Computed values

Compound; System; Theory; Remark; Reaction energy without zero-point or thermal corrections [eV]; Thermodynamic driving force as ΔG of reaction at 200 °C, each gas at 1 bar [eV]; Thermodynamic driving force as ΔG of reaction at 300 °C, each gas at 1 bar [eV]; Thermodynamic driving force as ΔG of reaction at 400 °C, each gas at 1 bar [eV]
reaction 3 MoO2Cl2(g) + 4 (CH3)2NNH2(g) → MoN(s) + 2 MoOCl3(g) + 4 HCN(g) + 4 CO(g) + 14 H2(g) + 3/2 N2(g); -; r2SCAN+rVV10//rev-vdW-DF2; this method missed its lab check, putting depositions too far uphill; 14.44; -1.14; -3.67; -6.24
reaction Ni(tmeda)Cl2(g) + SiH(CH3)3(g) → Ni(s) + SiCl2(g) + 7/2 C2H2(g) + 2 HCN(g) + 17/2 H2(g); tmeda: tetramethylethylenediamine; rev-vdW-DF2; this method missed its lab check, putting depositions too far uphill; 16.20; 5.10; 3.25; 1.37
the reaction WOF4(g) + 2 H2O(g) → W(s) + 3/2 O2(g) + 4 HF(g); -; optB88-vdW//rev-vdW-DF2; this method missed its lab check, putting depositions too far uphill; 9.67; 7.94; 7.61; 7.28
reaction Ti(CH3)2Cp2(g) + 2/3 Si3H8(g) → TiSi2(s) + 4 CH3CCH(g) + 8/3 H2(g); -; r2SCAN+rVV10//rev-vdW-DF2; this method missed its lab check, putting depositions too far uphill; 6.34; 2.41; 1.68; 0.94
reaction CoH(PF3)4(g) + (CH3)3CNH2(g) → Co(s) + 4 PF3(g) + 1/4 C2H4(g) + HCN(g) + 5/2 CH4(g); -; r2SCAN+rVV10//rev-vdW-DF2; this method missed its lab check, putting depositions too far uphill; 4.16; -0.59; -1.48; -2.35
reaction Cu(hfac)2(g) + 2 Al(CH3CH(CH2)CH3)3(g) → CuAl2(s) + 3/2 CF3CHCHC(CF3)O(g) + 6 CH3C(CH2)CH3(g) + 5/2 CO(g) + H2(g) + 3 HF(g); hfac: hexafluoroacetylacetonate; optB88-vdW//rev-vdW-DF2; this method missed its lab check, putting depositions too far uphill; 4.66; -4.61; -6.36; -8.10
the reaction Pt(CH3)2(CO)2(g) + 5/2 O2(g) → Pt(s) + 2 CO2(g) + 2 CO(g) + 2 H2(g) + H2O(g); -; optB88-vdW//rev-vdW-DF2; this method missed its lab check, putting depositions too far uphill; -8.99; -11.25; -11.64; -12.04
reaction Ti(N(CH3)2)2Cl2(g) + NH3(g) → TiN(s) + 3/2 HN(CH3)2(g) + 1/2 CH3NCH2(g) + 2 HCl(g); -; r2SCAN+rVV10//rev-vdW-DF2; this method missed its lab check, putting depositions too far uphill; 1.53; 0.12; -0.11; -0.35
the reaction Ir(CH2CHCH2)(CO)3(g) + 1/3 NH3(g) → Ir(s) + 3/2 C2H2(g) + 3 CO(g) + 3/2 H2(g) + 1/6 N2(g); -; RPBE//rev-vdW-DF2; this method missed its lab check, putting depositions too far uphill; 5.30; 1.53; 0.86; 0.20
reaction Sc(Me-amd)Cp2(g) + 3 [AlCl3]2(g) + 8 H2(g) → Al3Sc(s) + Al(Me-amd)Cl2(g) + 2 AlCp(g) + 16 HCl(g); Me-amd: N,N'-dimethylacetamidinate; RPBE//rev-vdW-DF2; this method missed its lab check, putting depositions too far uphill; 19.70; 14.45; 13.39; 12.35
reaction Rh(cod)Cp(g) + 23/2 O3(g) → Rh(s) + 13 CO2(g) + 17/2 H2O(g); cod: 1,5-cyclooctadiene; RPBE//rev-vdW-DF2; this method missed its lab check, putting depositions too far uphill; -88.06; -93.79; -95.08; -96.36
the reaction Mo(PhMe)2(g) + 6 H2(g) → Mo(s) + 7 C2H4(g); -; RPBE//rev-vdW-DF2; this method missed its lab check, putting depositions too far uphill; -0.23; -0.75; -1.01; -1.25
the reaction ScCp2Cl(g) + SiH3CH3(g) → ScSi(s) + 29/14 CpH(g) + 9/14 CH4(g) + HCl(g); -; optB88-vdW//rev-vdW-DF2; this method missed its lab check, putting depositions too far uphill; 2.83; 1.81; 1.59; 1.38
the reaction Mo(N(CH3)2)4(g) + 2 SiH3CH3(g) → MoSi2(s) + 4 CH3NCH2(g) + 5 H2(g) + 2 CH3(g); -; optB88-vdW//rev-vdW-DF2; this method missed its lab check, putting depositions too far uphill; 6.33; 0.19; -0.88; -1.97
reaction Ni(acac)2(g) + 2 SiH2Cl2(g) → NiSi(s) + 2 Hacac(g) + SiCl2(g) + 2 HCl(g); Hacac: acetylacetone (enol), acac: acetylacetonate; rev-vdW-DF2; this method missed its lab check, putting depositions too far uphill; 1.22; -0.26; -0.56; -0.86
reaction HfBr4(gas) + 8 SiH2I2(gas) ⟶ HfSi2(solid) + 4 SiI4(gas) + 2 SiBr2(gas) + 8 H2(gas); -; r2SCAN+rVV10//rev-vdW-DF2; this method missed its lab check, putting depositions too far uphill; 4.06; 1.67; 1.23; 0.79
reaction Ni(EtCp)2(g) + H2(g) + 2 SiH4(g) → NiSi2(s) + 7 C2H4(g); -; RPBE//rev-vdW-DF2; this method missed its lab check, putting depositions too far uphill; -0.98; -3.09; -3.61; -4.12
reaction ZrF4(g) → ZrF4(s); -; rev-vdW-DF2; this method missed its lab check, putting depositions too far uphill; -1.95; -0.85; -0.63; -0.42
reaction Hf(CH3O)(MeCp)2(CH3)(g) + SiH3Cl(g) → HfSi(s) + 2 cyclo[C(CH2)CHCHCHCH](g) + HCHO(g) + 2 H2(g) + CH4(g) + HCl(g); -; rev-vdW-DF2; this method missed its lab check, putting depositions too far uphill; 5.66; 1.95; 1.29; 0.62
reaction 5 Ti(N(CH3)2)2Cl2(g) + 11 Si2Cl6(g) → Ti5Si3(s) + 19 SiCl4(g) + 10 CH3NCH2(g) + 5 H2(g); -; r2SCAN+rVV10//rev-vdW-DF2; this method missed its lab check, putting depositions too far uphill; 17.11; 4.51; 2.35; 0.20
reaction Co(acac)3(g) + Si2H6(g) → CoSi2(s) + 3 CH3CCH(g) + 6 CO(g) + 15/2 H2(g); acac: acetylacetonate; rev-vdW-DF2; this method missed its lab check, putting depositions too far uphill; 13.14; 1.32; -0.78; -2.87
reaction 7 Al(CH3CH(CH2)CH3)3(g) + 2 Ni(acac)2(g) → Ni2Al3(s) + 4 Al(CH3CH(CH2)CH3)2(acac)(g) + 13 CH3C(CH2)CH3(g) + 13/2 H2(g); acac: acetylacetonate; rev-vdW-DF2; this method missed its lab check, putting depositions too far uphill; -3.06; -14.75; -16.81; -18.87
reaction 7 [Al(CH3)2Cl]2(g) + ZrF4(g) → ZrAl3(s) + 7 Al(CH3)Cl2(g) + 4 AlF(g) + 21 CH3(g); -; RPBE//rev-vdW-DF2; this method missed its lab check, putting depositions too far uphill; 47.67; 28.23; 24.70; 21.22
reaction 5 MoO2Br2(g) + 18 SiH3N(CH3)2(g) → Mo5Si3(s) + 18 CH3NCH2(g) + 5 SiBr2(g) + 10 SiO(g) + 36 H2(g); -; optB88-vdW//rev-vdW-DF2; this method missed its lab check, putting depositions too far uphill; 39.28; 6.12; 0.21; -5.75
the reaction 2 Ru(Me-amd)2(CO)2(g) + 3 SiH3N(CH3)2(g) → Ru2Si3(s) + 4 CH3NCCH2(g) + 3 CH3NCH2(g) + 4 HCN(g) + 4 CO(g) + 12 H2(g); Me-amd: N,N'-dimethylacetamidinate; RPBE//rev-vdW-DF2; this method missed its lab check, putting depositions too far uphill; 15.25; -2.16; -5.18; -8.23
reaction Cu(hfac)2(g) + Al(CH3CH(CH2)CH3)3(g) → CuAl(s) + 2 Hhfac(g) + 1/2 CH3CH(CH3)CH3(g) + 5/2 CH3C(CH2)CH3(g); Hhfac: hexafluoroacetylacetone (enol), hfac: hexafluoroacetylacetonate; r2SCAN+rVV10//rev-vdW-DF2; this method missed its lab check, putting depositions too far uphill; 0.30; -2.25; -2.74; -3.23
the reaction 1/2 [Cu(iPr-amd)]2(g) + 1/4 [Al(CH3)3]2(g) → Cu(s) + 1/2 Al(iPr-amd)(CH3)2(g) + 1/2 CH3CH(CH3)NC(CH3)NC(CH3)CH3(g) + 1/2 CH4(g); iPr-amd: N,N'-diisopropylacetamidinate; RPBE//rev-vdW-DF2; this method missed its lab check, putting depositions too far uphill; -1.08; -1.77; -1.90; -2.03
overall reaction Ni(CO)4 (g) + 2Al(CH3)2Cl (g) → NiAl (s) + Al(CH3)Cl2 (g) + 4CO (g) + 3CH3 (g); -; rev-vdW-DF2; this method missed its lab check, putting depositions too far uphill; 7.09; 3.49; 2.83; 2.18
reaction Ru(Me-amd)2(CO)2(g) + AlH(CH3)2(g) → RuAl(s) + 3 C2H4(g) + 4 HCN(g) + 2 CO(g) + 9/2 H2(g); Me-amd: N,N'-dimethylacetamidinate; optB88-vdW//rev-vdW-DF2; this method missed its lab check, putting depositions too far uphill; 9.01; 0.15; -1.40; -2.96
the reaction Ni(CH2CHCH2)Cp(g) + 7/2 AlH3(N(CH3)3)(g) → NiAl3(s) + 1/2 AlCp(g) + 1/2 CpH(g) + 7/2 N(CH3)3(g) + C2H4(g) + 7/2 H2(g) + CH4(g); -; optB88-vdW//rev-vdW-DF2; this method missed its lab check, putting depositions too far uphill; -2.14; -5.38; -6.06; -6.73
reaction Co(acac)3(g) + 3/2 Al(CH3)2Cl(g) → CoAl(s) + 1/2 AlCl3(g) + 9/2 C2H4(g) + 6 CO(g) + 3 CH4(g); acac: acetylacetonate; RPBE//rev-vdW-DF2; this method missed its lab check, putting depositions too far uphill; 5.14; -3.90; -5.60; -7.27
the reaction 5 ZrCp2Cl2(g) + Si2Cl6(g) → ZrSi2(s) + 4 ZrCl4(g) + 25 C2H2(g); -; RPBE//rev-vdW-DF2; this method missed its lab check, putting depositions too far uphill; 52.14; 30.59; 26.63; 22.64